First-principles data

bulk BAs (F-43m) in which Ge substitutes for 6.25% of the As (N_Ge = 2.3×10²¹ cm⁻³), periodic dopants in charge state q = 0, undoped lattice parameters from r2SCAN, w/o SOC / DFT-r2SCAN (remark: not checked against measurements) / ΔE$_{VBM}$ (doped minus undoped, host cores aligned) 0.238 eV / retained spectral weight at the valence band maximum (VBM) 96 % / Ge contribution to the valence band maximum 6.5 % / doping-induced conduction band edge shift (aligned at the host cores) 0.145 eV / unfolded spectral weight of the conduction band minimum 99 % / germanium character of the conduction band edge 2.5 %
(0001) face of β-Si$_3$N$_4$ bearing 6.0 NH$_2$ and 6.0 NH per 100 Å², reaction N-WF3(NH2)2* + NH3 → N-WF2(NH2)3* + HF (co-reactant's ligand exchange; following N-H* + WF6 → N-WF5* + HF and then N-WF5* + NH3 → N-WF4(NH2)* + HF and then N-WF4(NH2)* + NH3 → N-WF3(NH2)2* + HF; the grafted W is bonded to one N of the surface; one surface proton has also moved), 1.50 nm² surface cell / HSE06-D3(BJ)//r2SCAN+rVV10 with a ωB97M-V cluster correction (remark: r2SCAN+rVV10 missed its lab check on barriers; a higher saddle may lie on the way; other bonds change too) / ΔE‡ relative to the adsorbed reactants 0.97 eV / overall barrier height including desorption, max(E$_j$ − E$_i$) over all states i and later states j 1.76 eV
clean Cu$_2$O(111) surface, O atom (bonded to C; accepting an H bond from O) of intact adsorbed hexafluoroacetylacetone (enol), coverage = 0.81/nm2 / r2SCAN ΔSCF on r2SCAN+rVV10 geometries (remark: its lab check passed, but had no case like this; another termination may be more stable; the surface is metastable, as it has a lower form; includes a rearrangement of the slab; at best metastable, as a reacted form is lower; less sure, as electrons probably drifted into a level that the hole pulls down) / binding energy E$_b$ of the oxygen 1s level with respect to the vacuum level of the surface without adsorbates (calibrated to one measured line) 536.23 eV / oxygen 1s core-electron binding energy shift (ΔCEBE) from the same level in the substrate 0.49 eV / relaxation contribution to the O 1s chemical shift with respect to the substrate peak 1.17 eV
bulk solid SrF$_2$ in Fm-3m, etch reaction SrF2(s) + CH3COOH(g) → SrF(CH3COO)(g) + HF(g) / rev-vdW-DF2//r2SCAN+rVV10 (remark: only r2SCAN+rVV10 has a lab check's verdict) / ΔE$_{overall}$ per atom removed 3.88 eV